{"compound": "Cu2Sc3Zr", "space_group": "P4/mmm, No. 123", "method": "PBEsol", "formation energy [eV/atom]": -0.2}
{"compound": "Cl2La2OPb2S3", "space_group": "Pm, No. 6", "method": "HSE06", "formation energy [eV/atom]": -1.9}